1. Al₄Ca in I4/mmm, Al–vacancy pair on the Ca sublattice: r²SCAN + transition-state theory with r²SCAN vibrations (remark: this method missed its lab check on diffusion in compounds; a lower path may exist) lg D of the defect itself, ⊥ c, 300 °C, D in cm² s⁻¹ -18.9
2. amorphous InGaZnO4 of low density (5.24 g/cm³), O atom (bonded to 1 In and 2 Ga; 3.82 Å from the defect) at interstitial H (charge +1; as a hydroxyl; nearest metals Ga at 2.3 Å, Zn at 2.5 Å, In at 2.6 Å, Ga at 2.8 Å and Zn at 3.4 Å): DFT-r2SCAN (remark: such values missed their lab check; a learned potential made the glass; includes a lasting rearrangement of the glass) electric quadrupole coupling constant C_Q of the O-17 nucleus 5.67 MHz, EFG asymmetry parameter η 0.75